First-principles data

r2SCAN+rVV10 gives YRu3Si2 in Cccm a modulus of rigidity (G) of 81 GPa and a Young modulus of 214 GPa.
r2SCAN predicts that Nb5S4 in I4/m has a modulus of rigidity (G) of 65 GPa and a Young modulus of 168 GPa.
r2SCAN+rVV10 predicts that MgVS2 in P4/mmm has a modulus of rigidity (G) of 62 GPa and a Young modulus of 151 GPa.
PBEsol predicts that ordered FeGe$_{0.25}$Si$_{0.75}$ in Im$\bar{3}$m, cubic has a modulus of rigidity (G) of 103 GPa and a Young modulus of 270 GPa.
r2SCAN+U gives NiPdO$_{2}$ in I4$_{1}$22, tetragonal a modulus of rigidity (G) of 41 GPa and a Young modulus of 114 GPa.
r2SCAN predicts that Sc$_{6}$As$_{5}$Se in C2/m, monoclinic has a modulus of rigidity (G) of 64 GPa and a Young modulus of 155 GPa.
r2SCAN gives WMn3B4 in Pm a modulus of rigidity (G) of 188 GPa and a Young modulus of 453 GPa.
PBEsol gives Mg3Zr4N7 in I4/mmm a modulus of rigidity (G) of 158 GPa and a Young modulus of 382 GPa.
r2SCAN gives Hf4C3Cl2 in P-3m1 a modulus of rigidity (G) of 37 GPa and a Young modulus of 92 GPa.
r2SCAN+U gives LaCu$_{2}$O$_{4}$ in Pmmm, orthorhombic a modulus of rigidity (G) of 43 GPa and a Young modulus of 116 GPa.
r2SCAN+rVV10 gives dibarium nitride in I4/mcm, tetragonal a modulus of rigidity (G) of 7 GPa and a Young modulus of 17 GPa.
r2SCAN+rVV10 predicts that Al$_{6}$(C$_{3}$H$_{8}$N$_{6}$)F$_{20}$·2H$_{2}$O in P1, triclinic has a modulus of rigidity (G) of 32 GPa and a Young modulus of 74 GPa.
r2SCAN gives Ti$_{3}$B$_{4}$C in R$\bar{3}$m, rhombohedral a modulus of rigidity (G) of 247 GPa and a Young modulus of 562 GPa.
r2SCAN+rVV10 gives Os$_{3}$O$_{8}$Br$_{2}$ in I4/mmm, tetragonal a modulus of rigidity (G) of 61 GPa and a Young modulus of 152 GPa.
r2SCAN gives Zr$_{6}$TiN$_{6}$H$_{2}$ in R$\bar{3}$m, rhombohedral a modulus of rigidity (G) of 142 GPa and a Young modulus of 354 GPa.
r2SCAN predicts that Ti$_{4}$VC$_{4}$ in I4/m, tetragonal has a modulus of rigidity (G) of 161 GPa and a Young modulus of 386 GPa.
r2SCAN+rVV10 gives Be$_{2}$NOF$_{5}$ in P2$_{1}$2$_{1}$2$_{1}$, orthorhombic a modulus of rigidity (G) of 12 GPa and a Young modulus of 32 GPa.
r2SCAN+rVV10 gives Pb$_{3}$SnGe$_{4}$Te$_{8}$ in R3m, rhombohedral a modulus of rigidity (G) of 22 GPa and a Young modulus of 55 GPa.
r2SCAN predicts that Sm4MgGa6Al6 in Im-3m has a modulus of rigidity (G) of 43 GPa and a Young modulus of 108 GPa.
r2SCAN+rVV10 gives Cu$_{3}$Au$_{3}$Ta$_{2}$Te$_{8}$ in R3m, rhombohedral a modulus of rigidity (G) of 21 GPa and a Young modulus of 52 GPa.
PBEsol predicts that LiPt5Cu2Zn2H2 in P4/mmm has a modulus of rigidity (G) of 63 GPa and a Young modulus of 170 GPa.
r2SCAN predicts that Zn(OH)2·H2O in Cc has a modulus of rigidity (G) of 16 GPa and a Young modulus of 44 GPa.
r2SCAN gives NaSn$_{6}$As$_{7}$ in R$\bar{3}$, rhombohedral a modulus of rigidity (G) of 40 GPa and a Young modulus of 98 GPa.
r2SCAN predicts that Ca$_{4}$DyO$_{5}$ in I4/m, tetragonal has a modulus of rigidity (G) of 86 GPa and a Young modulus of 211 GPa.